First-principles data

According to GFN1-xTB (tight binding), 3C-silicon carbide has an energy per atom referenced to form 1 in space group P63mc of -10.71 meV/atom.
At the PBE level, 4H-zinc sulphide (starting from P63mc structure 2) (remark: doubtful: the k-mesh, or the interpolation on it, may be too coarse) shows an energy per atom referenced to form 1 in space group P63mc of 0.53 meV/atom.